Task: estimate the r²SCAN result for an In atom (bonded to 4 O; 3.21 Å from the defect) at an O vacancy (charge 0; the missing O was bonded to 2 In and 1 Ga; nearest metals In at 1.6 Å, Ga at 1.6 Å, In at 2.3 Å, In at 3.2 Å and Ga at 3.5 Å) in amorphous In-Ga oxide (In:Ga = 3:1) (remark: such values missed their lab check, which had only other elements; a learned potential made the glass).
Answer: quadrupole coupling C_Q of ¹¹⁵In -209 MHz and field-gradient asymmetry η 0.73

Q: What does r²SCAN give for an In atom (bonded to 5 O; to 6 O without the defect; 2.62 Å from the defect) at an O vacancy with two H 4.1 and 4.2 Å away (charge 0; as two H on metals; the missing O was bonded to 4 In; the metals nearest to the vacant site are In at 2.3 Å, In at 2.6 Å, In at 2.6 Å, In at 2.8 Å and Zn at 3.0 Å) in amorphous In-Zn oxide (In:Zn = 1:2) (remark: such values missed their lab check, which had only other elements; a learned potential made the glass)?
A: The quadrupole coupling C_Q of ¹¹⁵In is 355 MHz and the field-gradient asymmetry η is 0.31.

Task: estimate the LAK on r²SCAN geometries result for an In atom (bonded to 5 O; 2.68 Å from the defect) at interstitial H (charge -1; as a hydroxyl; nearest metals In at 2.7 Å, In at 2.7 Å, In at 2.7 Å, In at 2.8 Å and Ga at 3.1 Å) in amorphous 3:1:1 indium-gallium-zinc oxide (remark: such values missed their lab check, which had only other elements; a learned potential made the glass; metals trap two of the electrons, and in HSE06 such forms are almost never as stable as charge +1; includes a lasting rearrangement of the glass).
Answer: quadrupole coupling C_Q of ¹¹⁵In 263 MHz

Task: estimate the r²SCAN result for an In atom (bonded to 5 O and 1 H; to 5 O without the defect; 1.85 Å from the defect) at an O vacancy holding two H (charge 0; as two H on metals; the missing O was bonded to 2 In, 1 Ga and 1 Zn; nearest metals Zn at 1.7 Å, Ga at 2.0 Å, In at 2.8 Å, In at 2.8 Å and In at 3.2 Å) in amorphous In-Ga-Zn oxide (In:Ga:Zn = 3:2:1) (remark: such values missed their lab check, which had only other elements; a learned potential made the glass; includes a lasting rearrangement of the glass).
Answer: quadrupole coupling C_Q of ¹¹⁵In -213 MHz and field-gradient asymmetry η 0.60

Task: estimate the LAK on r²SCAN geometries result for an In atom (bonded to 5 O; 3.89 Å from the defect) at interstitial H (charge -1; as H on metal; nearest metals In at 1.8 Å, In at 2.7 Å, Zn at 2.9 Å, In at 2.9 Å and Zn at 3.5 Å) in a-InZnO (In:Zn = 1:1) (remark: such values missed their lab check, which had only other elements; a learned potential made the glass; the structure isn't a minimum in HSE06; usually not the lowest form at this charge).
Answer: quadrupole coupling C_Q of ¹¹⁵In -188 MHz

Task: estimate the LAK on r²SCAN geometries result for an In atom (bonded to 5 O; 2.61 Å from the defect) at an O vacancy with two H 3.6 and 3.9 Å away (charge +2; as one H on metal and a hydroxyl; the missing O was bonded to 1 In and 3 Zn; the metals nearest to the vacant site are Zn at 1.7 Å, Zn at 2.2 Å, Zn at 2.2 Å, In at 2.5 Å and Zn at 3.0 Å) in amorphous 2:1:3 indium-gallium-zinc oxide (remark: such values missed their lab check, which had only other elements; a learned potential made the glass).
Answer: quadrupole coupling C_Q of ¹¹⁵In -219 MHz

Q: What does r²SCAN give for an In atom (bonded to 5 O; 2.52 Å from the defect) at an O vacancy holding two H (charge +2; as one H on metal and a hydroxyl; the missing O was bonded to 2 In and 1 Zn; nearest metals Zn at 1.8 Å, In at 2.2 Å, In at 2.5 Å, In at 3.4 Å and In at 3.4 Å) in amorphous In-Zn oxide (In:Zn = 5:1) (remark: such values missed their lab check, which had only other elements; a learned potential made the glass)?
A: The quadrupole coupling C_Q of ¹¹⁵In is -262 MHz and the field-gradient asymmetry η is 0.34.

Task: estimate the r²SCAN result for an In atom (bonded to 6 O at 2.08 to 2.32 Å) in a-InZnO (In:Zn = 2:1) (no defects, quench #5) (remark: such values missed their lab check, which had only other elements; a learned potential made the glass).
Answer: quadrupole coupling C_Q of ¹¹⁵In -200 MHz and field-gradient asymmetry η 0.22

Q: What does r²SCAN give for an In atom (bonded to 5 O; to 6 O without the defect; 2.68 Å from the defect) at interstitial H (charge -1; as H on metal; nearest metals In at 1.7 Å, Ga at 2.6 Å, In at 2.7 Å, Ga at 2.8 Å and Zn at 2.8 Å) in amorphous 1:4:1 indium-gallium-zinc oxide (remark: such values missed their lab check, which had only other elements; a learned potential made the glass; usually not the lowest form at this charge)?
A: The quadrupole coupling C_Q of ¹¹⁵In is -115 MHz and the field-gradient asymmetry η is 0.72.

Task: estimate the HSE06 on r²SCAN geometries result for an In atom (bonded to 6 O; 2.71 Å from the defect) at interstitial H (charge +1; as a hydroxyl; nearest metals In at 2.7 Å, In at 2.7 Å, In at 2.7 Å, In at 3.2 Å and In at 3.8 Å) in amorphous In2O3 (remark: such values missed their lab check, which had only other elements; a learned potential made the glass; the structure isn't a minimum in HSE06).
Answer: quadrupole coupling C_Q of ¹¹⁵In 150 MHz

Q: What does LAK on r²SCAN geometries give for an In atom (bonded to 6 O; 3.85 Å from the defect) at interstitial H (charge -1; as H on metal; nearest metals In at 1.8 Å, In at 1.9 Å, In at 2.9 Å, In at 3.0 Å and Ga at 3.7 Å) in a-InGaO (In:Ga = 2:1) (remark: such values missed their lab check, which had only other elements; a learned potential made the glass; usually not the lowest form at this charge)?
A: The quadrupole coupling C_Q of ¹¹⁵In is 188 MHz.

Task: estimate the LAK on r²SCAN geometries result for an In atom (neighbours O at 2.03, 2.14, 2.17, 2.21 and 2.61 Å; H at 1.85 Å; nearest metal In at 3.20 Å; 1.85 Å from the defect) at an O vacancy holding two H (charge 0; as two H on metals; the missing O was bonded to 3 Ga; nearest metals Ga at 1.6 Å, Ga at 2.1 Å, Ga at 2.4 Å, In at 3.3 Å and Ga at 3.4 Å) in a-InGaO (In:Ga = 1:1) (remark: such values missed their lab check, which had only other elements; a learned potential made the glass; includes a lasting rearrangement of the glass).
Answer: quadrupole coupling C_Q of ¹¹⁵In -267 MHz and field-gradient asymmetry η 0.46

Task: estimate the r²SCAN result for an In atom (bonded to 5 O and 1 H; to 6 O without the defect; 2.02 Å from the defect) at an O vacancy holding two H (charge +2; as one H on metal and a hydroxyl; the missing O was bonded to 2 In and 2 Zn; nearest metals Zn at 1.9 Å, In at 2.2 Å, In at 2.5 Å, Zn at 2.6 Å and Ga at 3.3 Å) in amorphous In-Ga-Zn oxide (In:Ga:Zn = 1:1:2) (remark: such values missed their lab check, which had only other elements; a learned potential made the glass).
Answer: quadrupole coupling C_Q of ¹¹⁵In 225 MHz and field-gradient asymmetry η 0.82

Q: What does HSE06 on r²SCAN geometries give for an In atom (bonded to 5 O; 3.23 Å from the defect) at an O vacancy holding two H (charge 0; as two H on metals; the missing O was bonded to 1 In and 2 Zn; nearest metals Zn at 2.0 Å, In at 2.0 Å, Zn at 2.3 Å, In at 3.2 Å and Ga at 3.5 Å) in amorphous In-Ga-Zn oxide (In:Ga:Zn = 3:1:2) (remark: such values missed their lab check, which had only other elements; a learned potential made the glass)?
A: The quadrupole coupling C_Q of ¹¹⁵In is -178 MHz.

Task: estimate the r²SCAN result for an In atom (bonded to 6 O; 3.70 Å from the defect) at an O vacancy with one H 6.0 Å away (charge -1; as H on metal; the missing O was bonded to 1 In and 2 Ga; the metals nearest to the vacant site are In at 2.0 Å, Zn at 2.3 Å, Ga at 2.5 Å, Ga at 3.0 Å and In at 3.1 Å) in amorphous 2:3:1 indium-gallium-zinc oxide (remark: such values missed their lab check, which had only other elements; a learned potential made the glass; it may ionize in a larger cell; metals trap two of the electrons, and in HSE06 such forms are almost never as stable as charge +1).
Answer: quadrupole coupling C_Q of ¹¹⁵In 153 MHz and field-gradient asymmetry η 0.44

Task: estimate the r²SCAN result for an In atom (bonded to 6 O; to 5 O without the defect; 3.64 Å from the defect) at an O vacancy with one H 2.6 Å away (charge -1; as H on metal; the missing O was bonded to 1 In, 1 Ga and 2 Zn; the metals nearest to the vacant site are Ga at 1.6 Å, In at 1.7 Å, Zn at 2.2 Å, Zn at 2.3 Å and Zn at 3.6 Å) in amorphous 2:1:1 indium-gallium-zinc oxide (remark: such values missed their lab check, which had only other elements; a learned potential made the glass; metals trap two of the electrons, and in HSE06 such forms are almost never as stable as charge +1).
Answer: quadrupole coupling C_Q of ¹¹⁵In 292 MHz and field-gradient asymmetry η 0.67

Q: What does r²SCAN give for an In atom (bonded to 6 O at 2.11 to 2.44 Å) in a-InZnO (In:Zn = 1:5) (no defects, quench #6) (remark: such values missed their lab check, which had only other elements; a learned potential made the glass)?
A: The quadrupole coupling C_Q of ¹¹⁵In is 334 MHz and the field-gradient asymmetry η is 0.36.

Q: What does HSE06 on r²SCAN geometries give for an In atom (bonded to 5 O at 2.06 to 2.29 Å) in amorphous 10:1:1 indium-gallium-zinc oxide (no defects, quench #5) (remark: such values missed their lab check, which had only other elements; a learned potential made the glass)?
A: The quadrupole coupling C_Q of ¹¹⁵In is 256 MHz.

Task: estimate the LAK on r²SCAN geometries result for an In atom (bonded to 5 O; 2.25 Å from the defect) at an O vacancy (charge +2; the missing O was bonded to 3 In and 1 Zn; nearest metals Zn at 2.0 Å, In at 2.2 Å, In at 2.6 Å, Zn at 2.8 Å and In at 3.2 Å) in amorphous 2:1:2 indium-gallium-zinc oxide (remark: such values missed their lab check, which had only other elements; a learned potential made the glass).
Answer: quadrupole coupling C_Q of ¹¹⁵In 213 MHz

Task: estimate the r²SCAN result for an In atom (bonded to 6 O at 2.17 to 2.26 Å) in amorphous In-Ga-Zn oxide (In:Ga:Zn = 4:1:1) (defect-free, quenched sample 5) (remark: such values missed their lab check, which had only other elements; a learned potential made the glass).
Answer: quadrupole coupling C_Q of ¹¹⁵In 77 MHz and field-gradient asymmetry η 0.73

Q: What does HSE06 on r²SCAN geometries give for an In atom (bonded to 5 O; 2.82 Å from the defect) at an O vacancy holding one H (charge +1; as H on metal; the missing O was bonded to 3 In and 1 Ga; nearest metals Ga at 1.7 Å, In at 2.4 Å, In at 2.4 Å, In at 2.8 Å and Zn at 3.5 Å) in amorphous 5:1:6 indium-gallium-zinc oxide (remark: such values missed their lab check, which had only other elements; a learned potential made the glass)?
A: The quadrupole coupling C_Q of ¹¹⁵In is 273 MHz.

Q: What does r²SCAN give for an In atom (bonded to 6 O; 3.48 Å from the defect) at an O vacancy holding one H (charge +1; as H on metal; the missing O was bonded to 1 In, 1 Ga and 1 Zn; nearest metals Ga at 1.7 Å, Zn at 1.8 Å, In at 2.3 Å, Zn at 3.4 Å and In at 3.5 Å) in amorphous 5:1:3 indium-gallium-zinc oxide (remark: such values missed their lab check, which had only other elements; a learned potential made the glass)?
A: The quadrupole coupling C_Q of ¹¹⁵In is 113 MHz and the field-gradient asymmetry η is 0.40.